r2SCAN on HSE06 geometries predicts that a Hf–vacancy defect pair (Hf_Al–v_Al) in wurtzite aluminium nitride (charge +1, spin 3/2, about Cs symmetry, nucleus: N with 3 Al at 1.87 to 1.89 Å, with the most spin, mean of 2 alike) (remark: the ground state is unsure; in a test radical the isotropic part was over 25% off the all-electron value) has an isotropic ¹⁴N hfcc of 16.9 MHz and a dipolar hyperfine coupling T of ¹⁴N (A∥ = A_iso + 2T) of 12.3 MHz. PBEsol on HSE06 geometries gives a Mg–H defect pair (Mg_B–H_i) in h-boron nitride (P63/mmc) (at the measured lattice, charge +1, spin 1/2, about C1 symmetry, nucleus: N with 3 B at 1.44 to 1.45 Å, 2.42 Å from the atom with the most spin) an isotropic ¹⁴N hfcc of 4.79 MHz, a dipolar hyperfine coupling T of ¹⁴N (A∥ = A_iso + 2T) of 2.47 MHz, a quadrupolar coupling constant CQ for nitrogen-14 of 0.42 MHz and a net spin within the atom's Voronoi cell of 0.043 electrons. r2SCAN on HSE06 geometries predicts that a Fe–Li defect pair (Fe_Ga–Li_i) in wurtzite gallium mononitride (P63mc) (charge +1, spin 5/2, about Cs symmetry, nucleus: N with 3 Ga at 1.94 to 1.95 Å and 1 Fe at 1.97 Å, 1.97 Å from the atom with the most spin) (remark: in a test radical the isotropic part was over 25% off the all-electron value) has an isotropic ¹⁴N hfcc of 6.45 MHz and a dipolar hyperfine coupling T of ¹⁴N (A∥ = A_iso + 2T) of 1.00 MHz.